{"formula": "Si₀.₅Ge₀.₅(100)-(2×1):H with one H per dimer atom", "case": "surface Si atom (bonded to 3 Ge, and to B of the adsorbate; level with the adsorbate-free surface's top heavy atom) beside the adsorbed product of the step Si-H* + BCl3 → Si-BCl2* + HCl, surface concentration Γ = 0.82 nm⁻²", "xc": "HSE06 ΔSCF on r2SCAN+rVV10 geometries", "remark": "its lab check passed, but had no case like this; one random arrangement of the alloy; the product may have lower forms", "core-level Si 2p3/2 binding energy (from the vacuum level of the adsorbate-free surface, calibrated to one measured line) [eV]": 103.99, "core-level Si 2p3/2 binding-energy shift (relative to the substrate's own line) [eV]": -0.01}
{"formula": "amorphous Si₂N₂O with surface densities of 1.7 NH₂, 3.4 OH and 3.4 NH per nm²", "case": "surface Si atom (bonded to O and 2 N, and to O of the adsorbate; 1.9 Å below the adsorbate-free surface's top heavy atom) beside adsorbed atomic O, surface concentration Γ = 0.85 nm⁻²", "xc": "PBEsol ΔSCF on r2SCAN+rVV10 geometries", "remark": "its lab check passed, but had no case like this; one small patch, and a learned potential made the glass; the surface is metastable, as it has a lower form; a bond of the surface opens", "core-level Si 2p3/2 binding energy (from the vacuum level of the adsorbate-free surface, calibrated to one measured line) [eV]": 106.73, "core-level Si 2p3/2 binding-energy shift (relative to the substrate's own line) [eV]": 0.26}